| Compound | Space group | System | Functional | Work function [eV] |
|---|---|---|---|---|
| (001) YCoGe2 surface | #63 | 6.1 Å film | SOGGA | 4.18 |